Calculated properties

HSE06 (relaxed in HSE06) gives H_i in amorphous InGaZnO4 with a low mass density of 5.53 g/cm³ (N = 168 atoms, sample 8) (remark: a learned potential made the glass; the activation energy is too high, to judge by measurements) a minimax barrier for long-range diffusion starting at the lowest-energy site, charge state +1 of 1.57 eV.